DFT results

Formula & Symmetry & Theory & Result \\
\hline
monoclinic Zr₂Rh₃Cu₄ & C2/m, no. 12 & r2SCAN meta-GGA & unscreened free-carrier plasma energy ħω_p 3.34 eV; minimum Drude plasma frequency over polarization directions 3.24 eV; lowest plasmon frequency 13.20 eV; solar absorptance of an opaque sample 43 %; VLT (10 nm film) 17 %; spectral width of the indefinite-permittivity range 0.00 eV \\
tetragonal InAlMoO₆ & P4₂nm, no. 102 & r2SCAN meta-GGA & mean atomic volume 10.8 Å³/atom \\
AuSbSe & C2/c & r²SCAN+rVV10 & ΔE(VB1–VB2) 0.51 eV \\
orthorhombic Hf₂Rh₂Al & Immm, no. 71 & r2SCAN meta-GGA & Hf-site Vzz -6.67 ×10²¹ V/m²; asymmetry parameter of the electric field gradient at Hf 0.12; magnitude of the Hf quadrupole coupling constant 543 MHz; frequency of the uppermost Hf NQR line 116 MHz; Rh-site Vzz 10.9 ×10²¹ V/m²; asymmetry parameter of the electric field gradient at Rh 0.65 \\
tetragonal MgPd₁₂Ag₃ & P4/mmm, no. 123 & r2SCAN meta-GGA & unscreened free-carrier plasma energy ħω_p 5.67 eV; minimum Drude plasma frequency over polarization directions 5.60 eV; lowest plasmon frequency 7.23 eV; plasmonic quality factor −ε1/ε2 at 633 nm 0.61; solar absorptance of an opaque sample 30 %; VLT (10 nm film) 26 % \\
hexagonal Sc₃Pd₂Al₃Si & P6̄2m, no. 189 & r2SCAN meta-GGA & imaginary dielectric function ε2 (interband only) at 0.5 eV 67; imaginary dielectric function ε2 (interband only) at 0.75 eV 41; imaginary dielectric function ε2 (interband only) at 1 eV 39; imaginary dielectric function ε2 (interband only) at 1.25 eV 43; imaginary dielectric function ε2 (interband only) at 1.5 eV 36; imaginary dielectric function ε2 (interband only) at 2 eV 21 \\
trigonal CoSbAsO₆ & P3̄1c, no. 163 & r²SCAN+U & me* (∥ ab) 0.30 m0; electron effective mass along [001] 0.39 m0 \\
tetragonal Cu₃AsTe₄ & I4̄2m, no. 121 & r²SCAN+rVV10 & calculated Eg 0.00 eV \\
monoclinic Y₂ScHf₃N₆ & C2/m, no. 12 & r2SCAN meta-GGA & C11 465 GPa; C12 103 GPa; C13 108 GPa; C22 450 GPa; C23 133 GPa; C33 445 GPa \\
tetragonal Y₂TaIr₄Ga₃ & P4̄m2, no. 115 & r2SCAN meta-GGA & unscreened free-carrier plasma energy ħω_p 3.04 eV; minimum Drude plasma frequency over polarization directions 2.43 eV; lowest plasmon frequency 15.51 eV; solar absorptance of an opaque sample 47 %; VLT (10 nm film) 27 %; spectral width of the indefinite-permittivity range 0.00 eV \\
orthorhombic C₅H₈ClNO₃ & P2₁2₁2₁, no. 19 & HSE06 hybrid DFT & calculated direct gap Eg^dir 6.16 eV; calculated E_gap with SO coupling 6.03 eV \\
monoclinic CeIn₂GaBr₆ & P2₁/c, no. 14 & r²SCAN+U & Ce local moment 1.01 μB \\